formula & symmetry & functional & remark & enthalpy of formation [eV/atom] \\
\hline
La2PbTiO6 & R-3 & GGA-PBEsol & - & -2.90 \\
NbVCu2Ge4 & P4mm & OFR2 & doubtful: it includes the strain energy of another functional's geometry & -0.19 \\
Ga₂AlN₂Sb & P3m1 & GGA-PBEsol & - & -0.44 \\
CsClF₆ & R3̄m & DFT-LDA & - & -1.51 \\
CaCuSn & P4/nmm & DFT-LDA & - & -0.46 \\
V3Au2 & I4/mmm & DFT-LDA & doubtful: it includes the strain energy of another functional's geometry & -0.08 \\
Ag₂CdPbO₄ & I4̄2m & SevenNet-0 (machine-learned potential) & - & -0.55 \\
Y5Ag & P4/mmm & r²SCAN & - & -0.07 \\
YCuZn₄ & R3m & SevenNet-l3i5 (machine-learned potential) & - & -0.25 \\
FeTaTe₃ & P2₁/m & rev-vdW-DF2 & doubtful: it includes the strain energy of another functional's geometry & -0.23 \\
LiRuF6 & P312 & DFT-LDA & doubtful: it includes the strain energy of another functional's geometry & -2.23 \\
W3TiN4 & Pm & PET-MAD-S 1.6 (machine-learned potential) & - & -0.56 \\
K₂GeH₆ & P3̄m1 & RPA@r²SCAN & - & -0.04 \\
Cd₆S₅Se & C2/m & DFT-LDA & doubtful: it includes the strain energy of another functional's geometry & -0.56 \\
KLiRbIrH6 & F-43m & DFT-LDA & - & -0.40 \\
Ga₂AlPSb₂ & I4̄m2 & PET-OMat-S (machine-learned potential) & - & 0.09 \\